First-principles data

According to HSE06 hybrid DFT, Pd3Au2SnAs2 (Cm) has a ΔHf of -0.28 eV per atom. According to DFT-LDA, RhAg₇ (Fm-3m) has a ΔHf of 0.10 eV per atom. At the DFT (PBEsol) level, HfCo₄Ge₆ (I-42m) shows a ΔHf of -0.36 eV per atom. According to HSE06 hybrid DFT, Au₅In₂Sb₂ (P-3m1) (remark: doubtful: it includes the strain energy of another functional's geometry) has a ΔHf of -0.02 eV per atom.